First-principles data

Formula, Symmetry, Case, Functional, Remark, Result
H at the Σ11 (113)[1-10] symmetric tilt grain boundary in fcc Al, -, "interstitial, 2.52 solute atoms per nm²", DFT-r2SCAN, -, nearest-neighbour H–Al spacing (minimum) 1.75 Å; normal expansion relative to the clean grain boundary 0.07 Å
CuAl2, I4/mcm, "H trapped at a vacancy of Al, H next to 2 Al", DFT-r2SCAN, -, nearest H–Al separation 1.71 Å; H distance to the closest unrelaxed Al site (occupied sites only) 1.57 Å; shortest H–V_Al distance 2.0 Å
Ti2AlC, P63/mmc, "interstitial H, most stable site, H next to 1 Al and 3 Ti", DFT-r2SCAN, -, nearest H–Al separation 1.70 Å; nearest H–Ti separation 1.92 Å; H offset from the nearest ideal Al position 1.56 Å
TiAl, P4/mmm, "H interstitial migration, at the highest saddle for diffusion within the (001) plane, H next to 1 Al and 2 Ti", DFT-r2SCAN, "run without spin, though r2SCAN would give the crystal moments", nearest H–Al separation 1.71 Å; nearest H–Ti separation 1.73 Å; H offset from the nearest ideal Al position 1.59 Å; H jump distance 1.68 Å